{"compound": "InGaAlN3", "space_group": "P3m1", "method": "SCAN", "remark": "doubtful", "directionally averaged hole effective mass (harmonic mean) [m0]": 0.449}
{"compound": "hexagonal Pb3S2Te", "space_group": "P63mc", "method": "PBEsol", "directionally averaged hole effective mass (harmonic mean) [m0]": 0.441}
{"compound": "orthorhombic POCl3", "space_group": "Pmn21", "method": "mBJ", "remark": "doubtful", "directionally averaged hole effective mass (harmonic mean) [m0]": 3.817}
{"compound": "rhombohedral AgVF6", "space_group": "R-3", "method": "r2SCAN", "remark": "doubtful", "directionally averaged hole effective mass (harmonic mean) [m0]": 2.069}
{"compound": "trigonal YHfTaO6", "space_group": "P-31c", "method": "SOGGA11", "remark": "doubtful", "directionally averaged hole effective mass (harmonic mean) [m0]": 3.417}
{"compound": "monoclinic Te2O2SeS", "space_group": "Pm", "method": "LDA (VWN)", "directionally averaged hole effective mass (harmonic mean) [m0]": 0.834}
{"compound": "cinnabar-type HgSe", "space_group": "P3221", "system": "+1.2% shear strain between [11-20] and [1-100]", "method": "r2SCAN+D3(BJ)", "remark": "doubtful: two programs disagree under rev-vdW-DF2", "directionally averaged hole effective mass (harmonic mean) [m0]": 1.188, "experiment": "unstrained HgSe (zinc blende, F-43m): hole mass 0.78 m_e (single value)"}
{"compound": "tetragonal AsGaO2S", "space_group": "P4mm", "method": "PBEsol+D3(BJ)", "directionally averaged hole effective mass (harmonic mean) [m0]": 0.554}